reaction AlH3(N(CH3)3)* → AlH2(N(CH3)3)* + H* on Mo(110) precovered with 10.7 F per nm², in-plane cell area 1.12 nm²; r2SCAN+rVV10//rev-vdW-DF2 (remark: the same calculation in rev-vdW-DF2 missed its lab check on clean surfaces' barriers; the layer has a lower arrangement that the search missed; the layer rearranges into a higher form than its reference, and a lower one may exist); apparent activation barrier, referenced to the gas-phase reactant: -3.64 eV; transition-state energy relative to that on the clean surface, both referenced to the gas phase: 0.24 eV
HCOOH(ads) → COOH(ads) + H(ads) on Ru(10-15) with 0.6 nm⁻² of preadsorbed para-cymene, 1.69 nm² cell, cymene: p-cymene; rev-vdW-DF2 (remark: this method missed its lab check on clean surfaces' barriers; the search may have missed a lower arrangement of the layer; any barrier to entering the layer is left out); apparent activation barrier, referenced to the gas-phase reactant: -0.97 eV